BaGdCuTe3 (#63) was studied in r2SCAN+rVV10, where its stiffness matrix element C11 equals 84.8 GPa, its stiffness matrix element C12 equals 30.7 GPa, its stiffness matrix element C13 equals 16.8 GPa, its stiffness matrix element C22 equals 57.2 GPa, its stiffness matrix element C23 equals 26.3 GPa and its stiffness matrix element C33 equals 83.3 GPa.